Task: estimate the GGA-PBEsol result for SSeSn₆Te₄ in P-3m1.
Answer: volume 28.9 Å^3/atom

Q: What does r²SCAN give for Y3GaSe2 in Immm (at 6 GPa)?
A: The volume is 22.9 Å^3/atom.

Task: estimate the GFN1-xTB (tight binding) result for AlB₄N₅ in I-4m2 (under biaxial strain of -1.5% in the (100) plane).
Answer: volume 6.7 Å^3/atom

Task: estimate the LDA result for Ga₂MgTe₄ in I422 (P = 4 GPa).
Answer: volume 25.9 Å^3/atom

Q: What does GGA-PBEsol give for WPd2Pt in I4/mmm (+1.5% biaxial strain in the (001) plane)?
A: The volume is 14.9 Å^3/atom.

Task: estimate the r²SCAN result for Co₃Pt₅ in Cmmm (NM calculation).
Answer: volume 13.5 Å^3/atom

Task: estimate the PET-MAD-S 1.6 (machine-learned potential) result for Nb2TiTa2C5 in R3m (at 8 GPa).
Answer: volume 10.7 Å^3/atom

Q: What does GGA-PBEsol give for Co₂Rh₃Ru₃ in Pmm2?
A: The volume is 12.7 Å^3/atom.